clean β-Si3N4(0001) slab, W atom (in F4W; bonded to 4 F, and to N of the surface) of reacted WF6 (split into F4W (on N and Si) and 2 × F (on Si)), 0.67 nm⁻² coverage by r²SCAN+rVV10 (remark: the surface is metastable, as it has a lower form; other products may be lower) → minimum W–F bond length 1.82 Å, d_max(W–F) 2.10 Å, d(W–N_surf) 1.72 Å, z coordinate relative to the highest non-hydrogen atom of the slab without adsorbate 1.6 Å
IGZO in R3m, No. 160, Li dopant on a Ga site (Li_Ga) by DD-RSH-CAM → nearest-neighbour Li–O distance, charge state -1 1.86 Å, Li displacement from the ideal lattice site, charge state -1 0.25 Å, nearest-neighbour Li–O distance, charge state -2 2.03 Å, Li displacement from the ideal lattice site, charge state -2 0.01 Å
amorphous HfO2 with 6.7 OH/nm², reaction Hf(MeCp)2Me2 → Hf(MeCp)2Me* + Me* (Hf(MeCp)2Me2 = dimethylbis(methylcyclopentadienyl)hafnium), 1.19 nm² of surface per supercell by ωB97M-V//r²SCAN+rVV10 (remark: not checked against measurements; one patch of a glass that a learned potential made; other bonds change too) → energy of the adsorbed products relative to the separated reactants, with surface annealing -1.25 eV
Ge-doped polar orthorhombic ZrO2 (Pca2₁) with Ge on 6.25% of cation sites, (001) epitaxial film, biaxial strain of 0%, alloy modelled by one Zr30Ge2O64 SQS, spatially uniform switching via a tetragonal structure by r2SCAN (remark: not checked against measurements) → polarization reversal barrier 20.0 meV per formula unit, energy of the switched state referenced to the as-built state, dopants staying on the same sites 10.4 meV per formula unit, spontaneous polarization P_s (half the switched charge along c) 40.6 μC/cm²
reaction P2* → 2 P* on Al-terminated γ-TiAl(110) by harmonic transition-state theory on rev-vdW-DF2 (remark: this method missed its lab check on barriers) → log10(k_f/s⁻¹) at 200 °C 7.9, log10(k_f/s⁻¹) at 300 °C 8.8, log10(k_f/s⁻¹) at 400 °C 9.5, log10 of the site-normalized backward rate constant in s⁻¹ at unit coverages, 300 °C 9.4
hydroxylated rutile SnO2(110) with terminal OH at 4.7 nm⁻² and bridging OH at 4.7 nm⁻², reaction O-H* + (O)2Sn(NMe2)2* → (O)3Sn(NMe2)* + HNMe2 (later ligand exchange; following O-H* + Sn(NMe2)4 → O-Sn(NMe2)3* + HNMe2 and then O-H* + O-Sn(NMe2)3* → (O)2Sn(NMe2)2* + HNMe2; the grafted Sn is bonded to two O of the surface), slab model with a 1.29 nm² lateral cell by RPBE//r²SCAN+rVV10 (remark: r2SCAN+rVV10 missed its lab check on barriers; no saddle was found; sensitive to the slab's thickness; the proton has already passed before the step; the starting fragment isn't quite the equation's) → activation barrier 1.03 eV
all-amorphous Al2O3-on-InGaZnO4 stack, model's 3 O atoms bonded to one Al, one Ga and one In in the amorphous InGaZnO4 in a stack by PBEsol on HSE06 geometries (remark: atoms' shifts narrowly missed their lab check; one small model of the interface) → average initial-state O 1s core-level shift relative to the mean binding energy inside the amorphous InGaZnO4 -0.52 eV, minimum initial-state O 1s core-level shift relative to the mean line inside the amorphous InGaZnO4 -0.62 eV, O 1s ΔBE_max (initial state, vs. a-InGaZnO4 interior mean) -0.46 eV
scission of chemisorbed SiO into O and Si adatoms on Si-terminated NbSi2(10-12) by harmonic transition-state theory on r²SCAN+rVV10//rev-vdW-DF2 (remark: the same calculation in rev-vdW-DF2 missed its lab check on barriers; the surface itself rearranges) → log10(k_f/s⁻¹) at 200 °C 8.7, log10(k_f/s⁻¹) at 300 °C 9.5, log10(k_f/s⁻¹) at 400 °C 10.0, log10 of the site-normalized backward rate constant in s⁻¹ at unit coverages, 300 °C 5.8, reactive sticking coefficient at 300 °C (log10) 0.0
pre-reaction complex of the gas-phase silylation ScBr3 + Si2H6 → Sc(SiH3)Br2 + SiH3Br, in the singlet electronic state by ωB97M-V//ωB97X-D3(BJ) (remark: not checked against measurements) → enthalpy change from the free reactants at 298 K -47.2 kJ mol⁻¹
Ir(cyclo[C(CH2)CHCHCHCH])(cod) adsorbed on Ir(111), cod: 1,5-cyclooctadiene by rev-vdW-DF2 → total net Bader charge summed over the adsorbate atoms 0.09 e, adsorbate-induced work function change, one adsorbate per 1.61 nm² -1.35 eV, highest harmonic vibrational frequency of the adsorbate 3055 1/cm
near-interface Si dangling bond backed by three Si, Al2O3 on Si(001), 0.9 Å into the Si from interface 1, the upper (001) face of Si against Al2O3, total charge 0, reaction: Si• + HF → Si-F + H by r²SCAN+rVV10 (remark: one path at one site in one model; the start was held apart, and is no minimum; the released atom ends up bonded, not free; more than one step, with one saddle converged; the path dips below its start; not checked against measurements) → forward energy barrier 0.51 eV
(0001) face of alpha-quartz SiO2 bearing 9.7 fluorine atoms per square nanometer, etch step (*O)2SiF2 + H2O(g) → (*O)SiF2(OH) + *OH (H2O breaking the Si-O back bond), simulation box with 1.44 nm² in-plane area by transition-state theory on HSE06-D3(BJ)//r²SCAN+rVV10 with a CCSD(T) cluster correction (remark: r2SCAN+rVV10 missed its lab check on barriers; a higher saddle may lie on the way) → log10(r/s⁻¹) for barrier crossing per vacant site from the gas at 1 Torr and 25 °C -15.8, log10(r/s⁻¹) for barrier crossing per vacant site from the gas at 1 Torr and 250 °C -8.2, log10(r/s⁻¹) for barrier crossing per vacant site from the gas at 1 Torr and 600 °C -4.1, decadic logarithm of the barrier-crossing rate constant in s⁻¹ from the adsorbed state at 25 °C -10.0, decadic logarithm of the barrier-crossing rate constant in s⁻¹ from the adsorbed state at 250 °C -1.0